DFT results

Crystal	Symmetry	Method	Electrons per atom (filled shells, Tl 6s)	Band centre from the Fermi level (filled shells, Tl 6s) [eV]	Electrons per atom (filled shells, Tl 6p)	Band centre from the Fermi level (filled shells, Tl 6p) [eV]	Electrons per atom (filled shells, Pb 6s)	Band centre from the Fermi level (filled shells, Pb 6s) [eV]
Ca3Tl2Pb	#65	DFT-r2SCAN	1.7	-6.65	2.6	-1.56	1.8	-8.58